indium gallium oxide (amorphous, 2 In per 1 Ga), O atom (bonded to 2 In and 1 Ga; 3.67 Å from the defect) at an O vacancy (charge +2; the missing O was bonded to 1 In and 2 Ga; nearest metals Ga at 2.1 Å, In at 2.4 Å, Ga at 2.6 Å, In at 3.3 Å and In at 3.3 Å)
functional: r2SCAN meta-GGA
remark: such values missed their lab check; a learned potential made the glass
¹⁷O QCC (C_Q): 4.34 MHz
asymmetry parameter of the nuclear quadrupole interaction: 0.25

amorphous In-Ga-Zn oxide (In:Ga:Zn = 4:1:1), O atom (bonded to 3 In at 2.11 to 2.21 Å), defect-free, quenched sample 1
functional: r2SCAN meta-GGA
remark: such values missed their lab check; a learned potential made the glass
¹⁷O QCC (C_Q): 4.42 MHz
asymmetry parameter of the nuclear quadrupole interaction: 0.42

amorphous InGaZnO4 quenched at 270 K/ps, O atom (bonded to 1 In and 3 Zn at 1.94 to 2.22 Å), sample 5, generated by quenching, no defect introduced
functional: r²SCAN with semicore states
remark: such values missed their lab check; a learned potential made the glass; the sign means little, as η is near 1
¹⁷O QCC (C_Q): -1.54 MHz

amorphous Ga-Zn oxide (Ga:Zn = 1:1), O atom (bonded to 1 Ga and 3 Zn; 3.55 Å from the defect) at interstitial H (charge -1; as H on metal; nearest metals Zn at 1.7 Å, Zn at 1.9 Å, Zn at 2.3 Å, Zn at 2.8 Å and Zn at 3.0 Å)
functional: r2SCAN meta-GGA
remark: such values missed their lab check; a learned potential made the glass; usually not the lowest form at this charge; includes a lasting rearrangement of the glass
¹⁷O QCC (C_Q): -3.24 MHz
asymmetry parameter of the nuclear quadrupole interaction: 0.56

indium gallium oxide (amorphous, 3 In per 1 Ga), O atom (bonded to 4 In; 2.58 Å from the defect) at interstitial H (charge -1; as H on metal; nearest metals In at 1.8 Å, In at 2.2 Å, In at 2.5 Å, In at 3.0 Å and In at 3.1 Å)
functional: HSE06 on r²SCAN geometries
remark: such values missed their lab check; a learned potential made the glass; usually not the lowest form at this charge
¹⁷O QCC (C_Q): 3.16 MHz

amorphous In-Ga oxide (In:Ga = 1:1), O atom (bonded to 1 In and 2 Ga; 3.28 Å from the defect) at an O vacancy (charge +2; the missing O was bonded to 2 In and 1 Ga; nearest metals In at 2.1 Å, In at 2.7 Å, Ga at 3.0 Å, Ga at 3.1 Å and Ga at 3.2 Å)
functional: HSE06 on r²SCAN geometries
remark: such values missed their lab check; a learned potential made the glass; includes a lasting rearrangement of the glass
¹⁷O QCC (C_Q): 6.51 MHz

a-In–Ga–Zn–O with cation ratio In:Ga:Zn = 1:2:1, O atom (of a hydroxyl; neighbours Ga at 2.05 Å (which has 5 O), In at 2.15 Å (3 O); H at 0.969 Å; 0.97 Å from the defect) at interstitial H (charge -1; as a hydroxyl; nearest metals Ga at 2.4 Å, In at 2.5 Å, Ga at 3.0 Å, In at 3.3 Å and Ga at 3.3 Å)
functional: r2SCAN meta-GGA
remark: such values missed their lab check; a learned potential made the glass; metals trap two of the electrons, and in HSE06 such forms are almost never as stable as charge +1; includes a lasting rearrangement of the glass
¹⁷O QCC (C_Q): -6.46 MHz
asymmetry parameter of the nuclear quadrupole interaction: 0.70

a-In–Ga–Zn–O with cation ratio In:Ga:Zn = 5:1:3, O atom (bonded to 3 In and 1 Zn at 1.86 to 2.33 Å), sample 3, generated by quenching, no defect introduced
functional: r²SCAN with semicore states
remark: such values missed their lab check; a learned potential made the glass; the sign means little, as η is near 1
¹⁷O QCC (C_Q): -1.43 MHz

a-In–Ga–Zn–O with cation ratio In:Ga:Zn = 3:1:2, O atom (bonded to 2 In and 2 Ga; 2.69 Å from the defect) at interstitial H (charge -1; as H on metal; nearest metals Ga at 1.7 Å, In at 1.9 Å, Zn at 2.2 Å, Ga at 3.0 Å and In at 3.4 Å)
functional: HSE06 on r²SCAN geometries
remark: such values missed their lab check; a learned potential made the glass; the structure isn't a minimum in HSE06; usually not the lowest form at this charge
¹⁷O QCC (C_Q): -3.46 MHz

a-In–Ga–Zn–O with cation ratio In:Ga:Zn = 1:1:2, O atom (bonded to 3 In and 1 Zn at 2.01 to 2.64 Å), sample 5, generated by quenching, no defect introduced
functional: r2SCAN meta-GGA
remark: such values missed their lab check; a learned potential made the glass
¹⁷O QCC (C_Q): -2.59 MHz
asymmetry parameter of the nuclear quadrupole interaction: 0.76

indium zinc oxide (amorphous, 2 In per 1 Zn), O atom (bonded to 3 In and 1 Zn at 2.03 to 2.24 Å), sample 2, generated by quenching, no defect introduced
functional: HSE06 on r²SCAN geometries
remark: such values missed their lab check; a learned potential made the glass
¹⁷O QCC (C_Q): -1.95 MHz

a-In–Ga–Zn–O with cation ratio In:Ga:Zn = 1:3:2, O atom (bonded to 1 In, 1 Ga and 1 Zn; 2.56 Å from the defect) at an O vacancy holding two H (charge 0; as two H on metals; the missing O was bonded to 1 In, 1 Ga and 2 Zn; nearest metals Zn at 1.7 Å, Ga at 1.9 Å, Zn at 2.3 Å, In at 2.4 Å and Zn at 3.5 Å)
functional: HSE06 on r²SCAN geometries
remark: such values missed their lab check; a learned potential made the glass
¹⁷O QCC (C_Q): 5.71 MHz

a-In–Ga–Zn–O with cation ratio In:Ga:Zn = 2:1:2, O atom (bonded to 2 In and 2 Zn; to 2 In and 1 Zn without the defect; 3.02 Å from the defect) at interstitial H (charge +1; as a hydroxyl; nearest metals Zn at 2.5 Å, Zn at 2.5 Å, Zn at 2.5 Å, In at 2.6 Å and In at 2.7 Å)
functional: r2SCAN meta-GGA
remark: such values missed their lab check; a learned potential made the glass; the structure isn't a minimum in HSE06
¹⁷O QCC (C_Q): -2.80 MHz
asymmetry parameter of the nuclear quadrupole interaction: 0.66

indium gallium oxide (amorphous, 1 In per 2 Ga), O atom (bonded to 2 In and 1 Ga; 3.00 Å from the defect) at interstitial H (charge -1; as a hydroxyl; nearest metals In at 2.4 Å, In at 2.7 Å, In at 2.7 Å, In at 2.8 Å and In at 3.0 Å)
functional: r2SCAN meta-GGA
remark: such values missed their lab check; a learned potential made the glass; it may ionize in a larger cell; metals trap two of the electrons, and in HSE06 such forms are almost never as stable as charge +1; includes a lasting rearrangement of the glass
¹⁷O QCC (C_Q): 4.98 MHz
asymmetry parameter of the nuclear quadrupole interaction: 0.67

a-In–Ga–Zn–O with cation ratio In:Ga:Zn = 4:2:3, O atom (bonded to 3 In and 1 Zn; 3.06 Å from the defect) at interstitial H (charge +1; as a hydroxyl; nearest metals Ga at 2.4 Å, In at 2.7 Å, Ga at 2.8 Å, In at 2.8 Å and In at 2.8 Å)
functional: r2SCAN meta-GGA
remark: such values missed their lab check; a learned potential made the glass
¹⁷O QCC (C_Q): 2.16 MHz
asymmetry parameter of the nuclear quadrupole interaction: 0.45

amorphous In-Ga-Zn oxide (In:Ga:Zn = 1:1:4), O atom (bonded to 1 Ga and 3 Zn; 3.25 Å from the defect) at an O vacancy holding one H (charge +1; as H on metal; the missing O was bonded to 1 In, 1 Ga and 2 Zn; nearest metals Ga at 1.9 Å, Zn at 2.0 Å, In at 2.5 Å, Zn at 2.6 Å and Zn at 3.3 Å)
functional: HSE06 on r²SCAN geometries
remark: such values missed their lab check; a learned potential made the glass
¹⁷O QCC (C_Q): 2.32 MHz

gallium zinc oxide (amorphous, 2 Ga per 1 Zn), O atom (bonded to 1 Ga and 3 Zn at 1.80 to 2.11 Å), sample 2, generated by quenching, no defect introduced
functional: r2SCAN meta-GGA
remark: such values missed their lab check; a learned potential made the glass
¹⁷O QCC (C_Q): -5.03 MHz
asymmetry parameter of the nuclear quadrupole interaction: 0.23